compound & symmetry & method & computed band gap, with any spin-orbit shift, less the depth of the self-trapped hole's level [eV] \\
\hline
Bi$_7$SnSi$_5$O$_{20}$(AsO$_4$) & P1, triclinic & derived from HSE06, and from the study of self-trapping (r²SCAN, with the carrier's self-interaction removed), with any spin-orbit correction & 1.21 \\